DFT results

PBEsol+DMFT gives cubic NaCrF$_6$ (Fm$\bar{3}$m) (fixed NaMoF$_6$ cell) a largest persistent d-electron local moment in the paramagnet of 1.016 μ_B and a largest instantaneous d-shell magnetic moment of 1.676 μ_B.